Computed values

We ran r2SCAN on the coherent twin boundary with (111) as the twin plane in ZnTe (zinc telluride) in F-43m, cubic (rotation-type twin, free-carrier density 2×10²⁰ e⁻/cm³) and found that its excess volume per unit fault area, ΔV/A is 0.008 Å.
We ran r2SCAN on the twin-like I3 (T2) stacking fault on (0001) planes in BN (boron nitride) in P6_3mc, hexagonal and found that its excess volume per unit fault area, ΔV/A is -0.039 Å and its electron potential-energy step across the fault, towards the cation face is -0.087 eV.
When the intrinsic I2 fault on the (0001) plane in GaN (gallium mononitride) in P6_3mc, hexagonal is calculated with r2SCAN, the excess volume per unit fault area, ΔV/A is 0.009 Å and the electron potential-energy step across the fault, towards the cation face is -0.191 eV.